Computed values

crystal, symmetry, method, remark, effective mass of electrons [m₀]
Cu₂HgBr₂ClI, "P1, triclinic", GFN1-xTB (tight binding), -, 0.31
ordered Mg₀.₂₅Hg₀.₅Zn₀.₂₅Te, "R3m, rhombohedral", HISS, -, 0.08
LiCa₂AsO, "P4/mmm, tetragonal", r²SCAN, -, 0.24
CaMg₂H₆, "P4/mmm, tetragonal", vdW-DF-C09, -, 0.55
Ca3SnF2, Cmcm, r²SCAN, doubtful: two programs disagree under PBEsol, 0.63
InGaBAs₃, "Cm, monoclinic", r²SCAN+rVV10, -, 0.26
Ba₂CaAl₂As₄, "C2/m, monoclinic", r²SCAN, -, 0.31
LiIrSSe, R3m, MS-PBEl, -, 0.33
Na2AgF3, Immm, r²SCAN, -, 0.56
Sr₂ThS₄, "Cmmm, orthorhombic", r²SCAN, -, 0.70
ordered Mg₀.₂₅Hg₀.₁₂₅Zn₀.₆₂₅S, "P3m1, trigonal", HISS, -, 0.28
ScGaAlN₃, "I4mm, tetragonal", MN15-L, doubtful, 0.31
ordered IrPTe₀.₂₅S₀.₇₅, "R3, rhombohedral", LDA, -, 0.54
Pb5SSe4, C2/m, HSE12s, doubtful, 0.15
Ba3Hf2PbO9, P-3m1, PBEsol, -, 0.55
AsSCl, "P3m1, trigonal", r²SCAN+D3(BJ), -, 0.50
LaYO₄, "Cm, monoclinic", vdW-DF-cx, -, 1.22
MgGeP2O8, C2/m, MGGAC, -, 0.57
Cs2BaSrCl6, P4/m, BEEF-vdW, -, 0.46
Na2HgSiS3Te, Cm, r²SCAN+D3(BJ)-ATM, -, 0.23
HgAsAlSeTe₃, "P1, triclinic", HSEsol, doubtful, 0.52
Al2SSe2, Imm2, LDA, -, 0.36
RbCsAg4P2, I-4m2, r²SCAN, -, 0.27
LaTaN2O, Fmm2, r²SCAN, -, 0.40
Ra₄TeSeF₄, "Cmmm, orthorhombic", r²SCAN+rVV10, -, 0.72
Sr₃ZnN₂O, "P4/mmm, tetragonal", PBEsol, -, 0.54
Cd₂ThS₄, "Cmmm, orthorhombic", r²SCAN+D3(BJ)-ATM, -, 0.23
MgSnF₆, "C2/m, monoclinic", rev-vdW-DF2, -, 0.65
CuHg₂ScSe₄, "I4̄, tetragonal", TASK, -, 0.39
RbLi₂InCl₆, "R3̄, rhombohedral", HLE16, -, 2.27
SrNa₂SiSSe₃, "Cm, monoclinic", HSE06, -, 0.24
Ba₂PSbO₆, "Fm3̄m, cubic", PBEsol, -, 0.39